Simulation summary

Q: What does r2SCAN give for the (102) facet of As1 Ho1 O1 Ru1 [P4/nmm, tetragonal]?
A: The work function is 4.18 eV.